Computed values

| formula | case | method | remark | result |
|---|---|---|---|---|
| low-density non-crystalline InGaZnO4 (mass density 5.53 g/cm³) | O atom (bonded to 1 In, 1 Ga and 1 Zn; 2.79 Å from the defect) at an O vacancy (charge +2; the missing O was bonded to 1 In, 2 Ga and 1 Zn; nearest metals In at 2.4 Å, Ga at 2.5 Å, Zn at 2.5 Å, Ga at 2.7 Å and Ga at 3.3 Å) | HSE06 on r2SCAN geometries | such values missed their lab check; a learned potential made the glass | quadrupole coupling C_Q of ¹⁷O 5.17 MHz |
| amorphous In-Ga-Zn-O (In:Ga:Zn = 3:1:2) | O atom (bonded to 2 In, 1 Ga and 1 Zn; 2.73 Å from the defect) at interstitial H (charge +1; as a hydroxyl; nearest metals Zn at 2.3 Å, Ga at 2.4 Å, Zn at 2.7 Å, In at 2.8 Å and Ga at 2.9 Å) | r2SCAN | such values missed their lab check; a learned potential made the glass | quadrupole coupling C_Q of ¹⁷O 3.46 MHz; field-gradient asymmetry η 0.40 |
| amorphous In-Ga-Zn oxide (In:Ga:Zn = 2:1:2) | O atom (bonded to 3 In and 1 Zn; 2.59 Å from the defect) at interstitial H (charge +1; as a hydroxyl; nearest metals Zn at 2.4 Å, In at 2.5 Å, Ga at 2.5 Å, Ga at 2.5 Å and Zn at 2.6 Å) | r2SCAN | such values missed their lab check; a learned potential made the glass; the sign means little, as η is near 1 | quadrupole coupling C_Q of ¹⁷O -1.81 MHz; field-gradient asymmetry η 0.95 |
| amorphous InZnO_x (In/Zn = 1/1) | O atom (bonded to 3 In and 1 Zn; 2.76 Å from the defect) at an O vacancy holding two H (charge +2; as one H on metal and a hydroxyl; the missing O was bonded to 4 In; nearest metals In at 2.0 Å, In at 2.1 Å, In at 2.4 Å, In at 2.6 Å and In at 3.5 Å) | r2SCAN | such values missed their lab check; a learned potential made the glass | quadrupole coupling C_Q of ¹⁷O 1.68 MHz; field-gradient asymmetry η 0.79 |